Simulation summary

CoNi3Si4Ti4 (Pm) / OFR2 (remark: doubtful: it includes the strain energy of another functional's geometry) / energy relative to the composition-weighted average of TiCoSi and TiNiSi in their Pnma forms: 4.470 meV per atom
GdIS, Bi_S center in a sheet, 1 in every 12 substituted / DFT-r2SCAN (remark: doubtful: the run may have ended in a false, metastable or unconverged electronic or spin state) / total spin moment ms of the cell: 85 μ_B